First-principles data

When a two-dimensional structure of FeOCl [Pmmn, No. 59] (1L) is calculated with optB88-vdW (remark: not the ground state), the E_vac − EF is 6.7 eV. When the (11-20) surface plane of Ag-Al compound AgAl [R-3m, No. 166] (5.8 Å thick film) is calculated with GGA-PBEsol, the E_vac − EF is 4.0 eV. When the (010) surface plane of Cu-Al compound Cu2Al3 [C2/m, No. 12] (13.1 Å thick film) is calculated with PBE+D3(BJ), the E_vac − EF is 4.1 eV. We ran RPBE on the (110) surface plane of Ni-Mn-In compound Ni2MnIn [Fm-3m, No. 225] (8.4 Å thick film) and found that its E_vac − EF is 4.1 eV. When a two-dimensional structure of tantalum tungsten sulfide TaW2S6 is calculated with r²SCAN, the E_vac − EF is 6.0 eV. When vacancy-ordered double perovskite WRb2Cl6(111) surface [Fm-3m, No. 225] (11.4 Å thick film) is calculated with GGA-PBEsol, the E_vac − EF is 4.0 eV. We ran GGA-PBE on the (100) surface of RhO2 [P42/mnm] (4.5 Å film) and found that its E_vac − EF is 6.2 eV. When the (111) surface of NiAs2 [Fm-3m] (6.7 Å film) is calculated with PW91, the E_vac − EF is 4.6 eV.